First-principles data

With r2SCAN meta-GGA, we obtain for an O atom (bonded to 3 Ga; 3.93 Å from the defect) at interstitial H (charge -1; as H on metal; nearest metals Zn at 1.7 Å, Zn at 1.8 Å, Ga at 3.3 Å, In at 3.5 Å and In at 3.6 Å) in InGaZnO4 (amorphous, low density, 5.24 g/cm³) (remark: not checked against measurements; a learned potential made the glass; usually not the lowest form at this charge; includes a lasting rearrangement of the glass; without the cell's charged background, about 0.2 eV higher per unit of positive charge; with the core hole its sign may differ) an initial-state chemical shift of the O 1s binding energy from its mean in the defect-free film of 0.26 eV and a ΔEB(O 1s, initial state) with respect to the same site in the defect-free cell of -0.03 eV.
Calculations on an S atom (bonded to H and C, and to 2 Ru of the surface) of intact adsorbed HexSH on clean (0001) surface of ruthenium (coverage 0.99 per nm²) with r²SCAN ΔSCF on r²SCAN+rVV10 geometries (remark: its lab check passed, but had no case like this; at best metastable, as a reacted form is lower) yield a S 2p3/2 core-electron binding energy (CEBE) from EF on a scale anchored to one measured line of 164.00 eV.
Calculations on substitutional Br at a site 4.5 Å below the Pd(111) surface with BEEF-vdW on rescaled rev-vdW-DF2 geometries (remark: the same calculation in rev-vdW-DF2 missed its lab check on pure metals) yield an E_f(Br_Pd) vs. HBr(g) − 0.5 H2(g) and solid Pd of 1.46 eV.
Calculations on a substrate-free ultrathin film of anatase-type TiO2 (parent space group I41/amd, (101) orientation, 2 cation layers) (bare) with r²SCAN+rVV10 (remark: not checked against measurements; the k-mesh can miss a band edge) yield a two-surface average ionization energy (IE) of 8.01 eV, an electron affinity referenced to the mean vacuum level of the two surfaces of 4.74 eV and a calculated band gap Eg (counting any surface states) of 3.27 eV.
With RPBE//r²SCAN+rVV10, we obtain for an inhibitor layer of (dimethylamino)dimethyl(octyl)silane (bound by SiMe2(nOct)(NMe2) → SiC12H28N* + ½ H2) on bare Mo(110) (1.54 nm² cell) (remark: r2SCAN+rVV10 missed its lab check on layers' densities and losses) an areal density at saturation (limit: no sites left, or further molecules bound more than 1.7 eV less strongly than the first) of 2.0 molecules per nm².
With r²SCAN (VASP), we obtain for B on Si's site at the intrinsic stacking fault on (111) in Si (space group Fd-3m) (charge -1, relative to its site in the bulk) (remark: not checked against measurements; may be wrong, to judge by measurements) a relative energy of the site with local hexagonal stacking at a distance of 0.4 Å from the middle of the fault of 0.061 eV, a relative energy of the site with local hexagonal stacking at a distance of 2.8 Å from the middle of the fault of 0.054 eV, a site energy at 3.6 Å from the fault center (cubic stacking) of 0.010 eV, a site energy at 5.9 Å from the fault center (cubic stacking) of 0.002 eV and a site energy at 9.8 Å from the fault center (cubic stacking) of 0.000 eV.
With rev-vdW-DF2 on r²SCAN+rVV10 geometries, we obtain for single Sc adatom on a free-standing h-BN monolayer containing a divacancy (remark: not checked against measurements; leaving the opening costs more) a permeation barrier across the sheet, referenced to the landing site of 0.99 eV.
Calculations on a substrate-free ZrO2 film 8 cation layers thick, cut parallel to the (112) plane of the tetragonal P42/nmc crystal (indexed on a 3.6 × 3.6 × 5.2 Å cell, with 3 × (O added as a peroxide) on each face per 37 Å² cell) with one-shot HSE06 on r²SCAN+rVV10 orbitals and geometries (remark: this method missed its lab check; the k-mesh can miss a band edge) yield an ionization energy from the bulk VBM averaged over both surfaces of 9.43 eV.